DFT results

Within PBEsol, a (110)-cut slab of CdSnSb2 (thickness: approx. 14 Å) is found to have an electron affinity of 4.41 eV.